DFT results

Q: What does r2SCAN+rVV10 with HSE06 band edges give for a neodymium nitride (100) (Fm-3m)/BST50(110) (I4mm) [perovskite (100)] junction (remark: 4f levels left out)?
A: The valence band lineup (film measured from the substrate) is 2.35 eV and the conduction band lineup (film measured from the substrate) is -0.462 eV.

Task: estimate the r2SCAN+rVV10 with HSE06 band edges result for a barium zirconate (100) (Pm-3m)/Sr3As4(110) (Fdd2) junction.
Answer: valence band lineup (film measured from the substrate) -3.00 eV and conduction band lineup (film measured from the substrate) 0.549 eV

Q: What does r2SCAN+rVV10 with HSE06 band edges give for a copper vanadium selenide (110) (P-43m)/molybdenum disulfide (0001) (R3m) junction?
A: The valence band lineup (film measured from the substrate) is 0.744 eV and the conduction band lineup (film measured from the substrate) is 1.03 eV.

Task: estimate the r2SCAN+rVV10 with HSE06 band edges result for a lithium hydride (100) (Fm-3m)/InGaAs2(112) (P-4m2) [zincblende (110)] junction.
Answer: valence band lineup (film measured from the substrate) -2.17 eV and conduction band lineup (film measured from the substrate) 1.23 eV

Q: What does r2SCAN+rVV10 with HSE06 band edges give for a lithium fluoride (100) (Fm-3m)/barium oxide (100) (Fm-3m) junction?
A: The valence band lineup (film measured from the substrate) is -4.24 eV and the conduction band lineup (film measured from the substrate) is 4.38 eV.

Q: What does r2SCAN+rVV10 with HSE06 band edges give for an aluminum phosphide (110) (F-43m)/thallium bromide (110) (Pm-3m) junction?
A: The valence band lineup (film measured from the substrate) is 0.682 eV and the conduction band lineup (film measured from the substrate) is 1.10 eV.

Task: estimate the r2SCAN+rVV10 with HSE06 band edges result for Pnnm OsAs2(010) on C2/m Ga4GeO8(20-1), fit 2.
Answer: valence band lineup (film measured from the substrate) 2.84 eV and conduction band lineup (film measured from the substrate) -0.150 eV

Task: estimate the r2SCAN+rVV10 with HSE06 band edges result for an arsenic triselenide (010) (P21/c)/Sr3BiN(110) (Pm-3m) junction.
Answer: valence band lineup (film measured from the substrate) -1.49 eV and conduction band lineup (film measured from the substrate) -0.251 eV

Q: What does r2SCAN+rVV10 with HSE06 band edges give for an aluminum phosphide (100) (F-43m)/RbLaO2(10-14) (R-3m) junction, lattice match 2?
A: The valence band lineup (film measured from the substrate) is 2.39 eV and the conduction band lineup (film measured from the substrate) is -0.0880 eV.

Task: estimate the r2SCAN+rVV10 with HSE06 band edges result for a gallium nitride (10-10) (P63mc)/yttrium orthovanadate (110) (I41/amd) junction.
Answer: valence band lineup (film measured from the substrate) 1.42 eV and conduction band lineup (film measured from the substrate) 0.161 eV

Q: What does r2SCAN+rVV10 with HSE06 band edges give for a ZnPdF6(0001) (R-3)/magnesium cyanamide (01-12) (R-3m) junction?
A: The valence band lineup (film measured from the substrate) is -2.82 eV and the conduction band lineup (film measured from the substrate) is -3.95 eV.

Task: estimate the r2SCAN+rVV10 with HSE06 band edges result for a tin telluride (110) (Fm-3m)/strontium titanate (110) (Pm-3m) junction.
Answer: valence band lineup (film measured from the substrate) 3.33 eV and conduction band lineup (film measured from the substrate) 0.249 eV